Q: What does r2SCAN+rVV10 with HSE06 band edges give for cubic cadmium sulfide (110) deposited on cubic YAG(110)?
A: The Ev(CdS) - Ev(Y3Al5O12) is 1.78 eV and the Ec(CdS) - Ec(Y3Al5O12) is -2.35 eV.

Q: What does r2SCAN+rVV10 give for Cmcm SnSe(010) on I4/mmm XeF2(101), fit 2?
A: The work of interfacial separation is 2.31 J m-2, the shortest interatomic distance across the interface is 2.04 Å and the interfacial dipole energy is -2.12 eV.

Task: estimate the r2SCAN+rVV10 result for orthorhombic SrCaGe(100) covered by cubic gold(111).
Answer: shortest interatomic distance across the interface 2.38 Å and interfacial dipole energy 2.93 eV

Q: What does r2SCAN give for a TaY gate electrode on amorphous zirconia (remark: a learned potential made the glass)?
A: The metal work function after separation from the dielectric is 3.06 eV and the work of adhesion Wad for rigid separation is 4.17 J m-2.

Task: estimate the r2SCAN+rVV10 result for Cu3Au(111) on LaAlO3(10−10) (rhombohedral perovskite structure) (remark: this method failed a lab check: a work of adhesion's change between two substrates).
Answer: work of separation (WoS) 0.900 J m-2, work of adhesion Wad (at most 2γ_metal) 0.899 J m-2 and Young's contact angle 117 deg

Task: estimate the r2SCAN with HSE06 band edges result for cadmium sulfide (0001) contacted by palladium silicide (remark: this method failed a lab check: a barrier's change between two contacts on one III–V crystal; this method failed a lab check: a barrier's change between two nitrides or other such compounds on Si or Ge).
Answer: φBn 0.352 eV and φBp 1.81 eV

Q: What does r2SCAN+rVV10 with HSE06 band edges give for cubic indium arsenide (111)A deposited on trigonal GST(0001)?
A: The Ev(InAs) - Ev(Ge2Sb2Te5) is 0.304 eV and the Ec(InAs) - Ec(Ge2Sb2Te5) is 0.261 eV.

Task: estimate the r2SCAN+rVV10 result for hexagonal hafnium(0001) covered by hexagonal V2GaC(0001).
Answer: work of interfacial separation 4.73 J m-2, shortest interatomic distance across the interface 2.59 Å and work function of V2GaC minus that of Hf 0.376 eV

Q: What does r2SCAN+rVV10 give for cubic niobium(100) covered by cubic SrMg(100)?
A: The work of interfacial separation is 2.28 J m-2, the shortest interatomic distance across the interface is 2.87 Å and the work function of SrMg minus that of Nb is -0.214 eV.

Q: What does r2SCAN+rVV10 with HSE06 band edges give for orthorhombic lanthanum indate (001) deposited on cubic barium zirconate (110)?
A: The Ev(LaInO3) - Ev(BaZrO3) is 0.476 eV and the Ec(LaInO3) - Ec(BaZrO3) is 0.146 eV.

Task: estimate the r2SCAN+rVV10 result for hexagonal molybdenum ditelluride (0001) covered by tetragonal zinc tin antimonide (101).
Answer: work of interfacial separation 0.276 J m-2, shortest interatomic distance across the interface 3.23 Å and interfacial dipole energy 0.115 eV

Task: estimate the r2SCAN with hybrid band edges result for the amorphous Ca0.6Si0.4O1.4/gallium nitride heterojunction (remark: a learned potential made the glass; this method failed a lab check: barrier for electrons).
Answer: conduction-edge offset (Ca0.6Si0.4O1.4 relative to GaN) 2.46 eV

Q: What does r2SCAN+rVV10 give for Aea2 Si2CN4(100) on Fd-3m C(110)?
A: The shortest interatomic distance across the interface is 1.38 Å.

Task: estimate the r2SCAN+rVV10 with HSE06 band edges result for orthorhombic strontium stannate (001) deposited on cubic strontium titanate (110), coincidence cell 2.
Answer: Ev(SrSnO3) - Ev(SrTiO3) -0.334 eV and Ec(SrSnO3) - Ec(SrTiO3) -0.0957 eV

Q: What does r2SCAN give for the (100) surface of L21 Cu2HfAl?
A: The E_surf is 2.10 J m-2.

Q: What does r2SCAN+rVV10 give for Fd-3m ZrMo2(110) on Cc Cu2SnS3(010)?
A: The shortest interatomic distance across the interface is 2.32 Å and the interfacial dipole energy is -1.02 eV.

Task: estimate the r2SCAN+rVV10 result for P63/mmc Hf(0001) on Fd-3m LaPt2(111).
Answer: work of interfacial separation 3.44 J m-2, shortest interatomic distance across the interface 2.74 Å and work function of Hf minus that of LaPt2 0.711 eV

Q: What does r2SCAN give for Ag alloyed with W (T = 450 K)?
A: The grain-boundary segregation free energy ΔG_seg is -0.033 eV, the segregation energy at the most favorable site is -0.082 eV and the solute misfit volume is -0.340 Å3.

Q: What does r2SCAN+rVV10 with HSE06 band edges give for P4/nmm SnO(001) on Pnma SrHfO3(101), fit 2?
A: The Ev(SnO) - Ev(SrHfO3) is 2.53 eV and the Ec(SnO) - Ec(SrHfO3) is -2.97 eV.

Task: estimate the r2SCAN+rVV10 with HSE06 band edges result for cubic ceria(111) deposited on monoclinic Ag2ZnSiS4(010).
Answer: Ev(CeO2) - Ev(Ag2ZnSiS4) -1.63 eV and Ec(CeO2) - Ec(Ag2ZnSiS4) -1.13 eV

Q: What does r2SCAN+rVV10 with HSE06 band edges give for tetragonal bismuth oxybromide (001) deposited on tetragonal indium sulfide (001)?
A: The Ev(BiOBr) - Ev(In2S3) is -1.52 eV and the Ec(BiOBr) - Ec(In2S3) is -0.659 eV.

Task: estimate the r2SCAN result for indium arsenide (110) contacted by Ti2AlC.
Answer: interface energy E_int -0.189 J m-2

Q: What does a dielectric-dependent hybrid+SOC give for SrSnO3/PbHfO3 on SrSnO3(001)?
A: The Ev(SrSnO3) - Ev(PbHfO3) is -1.44 eV, the theoretical band gap of SrSnO3 is 4.28 eV and the theoretical band gap of PbHfO3 is 3.46 eV.

Task: estimate the r2SCAN+rVV10 result for cubic barium stannate (100) covered by hexagonal carbon(0001).
Answer: shortest interatomic distance across the interface 3.22 Å and interfacial dipole energy -0.911 eV